Simulation summary

HSE06+D3(BJ) predicts that cubic magnesium germanide (same cell size and shape as Mg2Si) has a theoretical band gap E_g of 0.50 eV. In experiments on unstrained Mg2Ge (antifluorite, Fm-3m), the band gap is 0.54 eV (298 K).